Computed values

## Ag<sub>5</sub>InF<sub>8</sub> (space group C2/m)
DFT (r2SCAN) results
formation energy: -1.61 eV/atom

## Cu2Fe5Pd (space group Imm2)
SevenNet-0 (machine-learned potential) results
formation energy: 0.05 eV/atom

## CaYAg<sub>2</sub>Ga<sub>4</sub> (space group Amm2)
DFT-PBEsol results
formation energy: -0.48 eV/atom

## BaIr (space group R-3m)
DFT (r2SCAN) results
remark: doubtful
formation energy: -0.31 eV/atom

## Cd<sub>2</sub>STe (space group R3m)
DFT-PBEsol results
formation energy: -0.45 eV/atom

## Nb<sub>3</sub>IrPdIn<sub>3</sub> (space group P-6)
DFT (r2SCAN) results
formation energy: -0.25 eV/atom

## CaAgTeCl (space group R-3m)
DFT (r2SCAN) results
remark: doubtful: it includes the strain energy of another functional's geometry
formation energy: -1.50 eV/atom

## PPbF<sub>7</sub> (space group P-1)
hybrid DFT (HSE06) results
remark: doubtful: it includes the strain energy of another functional's geometry
formation energy: -2.67 eV/atom

## RuCu<sub>2</sub>Al<sub>4</sub> (space group Cmmm)
DFT (r2SCAN) results
formation energy: -0.44 eV/atom

## ZrTi3C2Se2 (space group P3m1)
DFT-PBEsol results
formation energy: -1.20 eV/atom

## B<sub>7</sub>NSb<sub>6</sub> (space group I-4m2)
DFT (LDA) results
remark: doubtful: it includes the strain energy of another functional's geometry
formation energy: 0.49 eV/atom

## SbIr<sub>7</sub> (space group Fm-3m)
r2SCAN-L results
remark: doubtful: it includes the strain energy of another functional's geometry
formation energy: 0.08 eV/atom

## Sr<sub>8</sub>Sn<sub>3</sub>GeP<sub>8</sub> (space group P1)
vdW-DF results
remark: doubtful: it includes the strain energy of another functional's geometry
formation energy: -0.92 eV/atom

## Zr6Ge2N (space group P-31m)
DFT (r2SCAN) results
formation energy: -0.61 eV/atom

## In<sub>2</sub>BiAs (space group P-4m2)
DFT (r2SCAN) results
formation energy: -0.19 eV/atom

## Pd<sub>3</sub>Au<sub>4</sub> (space group Immm)
DFT-PBEsol results
formation energy: -0.09 eV/atom

## LuCrO<sub>4</sub> (space group C2/c)
DFT (r2SCAN) results
formation energy: -2.76 eV/atom

## Ba<sub>6</sub>ZnAu (space group I4/mmm)
PET-MAD-S 1.6 (machine-learned potential) results
formation energy: -0.25 eV/atom

## Mg<sub>4</sub>CdBeS<sub>6</sub> (space group P2/m)
DFT (r2SCAN) results
formation energy: -1.30 eV/atom

## In<sub>7</sub>PAs<sub>6</sub> (space group R3m)
r2SCAN+rVV10 results
remark: doubtful: it includes the strain energy of another functional's geometry
formation energy: -0.35 eV/atom

## BiSb<sub>3</sub>As<sub>4</sub>Se<sub>4</sub> (space group Cm)
r2SCAN+rVV10 results
remark: doubtful: it includes the strain energy of another functional's geometry
formation energy: -0.11 eV/atom

## niobium arsenide (NbAs) (space group Cmcm)
mBEEF results
remark: doubtful: it includes the strain energy of another functional's geometry
formation energy: -0.68 eV/atom

## Sc<sub>3</sub>AlGaN<sub>5</sub> (space group Imm2)
DFT (r2SCAN) results
formation energy: -1.56 eV/atom

## LaNi<sub>3</sub>PtIn<sub>6</sub> (space group Amm2)
hybrid DFT (HSE06) results
formation energy: -0.44 eV/atom

## Zn<sub>4</sub>Sn<sub>2</sub>S<sub>3</sub>Se<sub>3</sub> (space group Cm)
DFT (LDA) results
remark: doubtful: it includes the strain energy of another functional's geometry
formation energy: -0.50 eV/atom

## pyrochlore bismuth iridate
DFT-PBEsol results
formation energy: -1.11 eV/atom

## Cd<sub>3</sub>Zn<sub>3</sub>Se<sub>5</sub>Te (space group P3m1)
WC results
remark: doubtful: it includes the strain energy of another functional's geometry
formation energy: -0.47 eV/atom

## Ga<sub>8</sub>As<sub>3</sub>Sb<sub>5</sub> (space group R3m)
DFT-PBEsol results
formation energy: -0.16 eV/atom

## Ge<sub>5</sub>Si<sub>4</sub>C<sub>3</sub> (space group Pm)
SevenNet-0 (machine-learned potential) results
formation energy: 0.38 eV/atom

## Ta<sub>3</sub>NbW<sub>2</sub>Ru<sub>2</sub> (space group Pmm2)
hybrid DFT (HSE06) results
formation energy: -0.38 eV/atom

## InGeS<sub>3</sub> (space group P-31m)
HSE06+D3(BJ) results
formation energy: -0.62 eV/atom

## MgMoN<sub>2</sub> (space group R-3m)
r2SCAN+D3(BJ) results
formation energy: -0.87 eV/atom